DFT (LDA) run on InAlPBi (R3m, no. 160) (remark: doubtful) finished: density of states within about 0.2 eV of the Fermi level = 0.022 states/eV per atom
SevenNet-0 (machine-learned potential) run on Mo3MnN4 (P2/m) (remark: without LO-TO splitting) finished: highest zone-center phonon frequency = 603 cm⁻¹
revPBE run on PdPtTe₂ (P3̄m1, no. 164), +2.4% [11̄00] uniaxial strain finished: density of states within about 0.2 eV of the Fermi level = 0.499 states/eV per atom
DFT-PBEsol run on LiGaF₄ (R3̄m, no. 166) finished: calculated band gap = 4.25 eV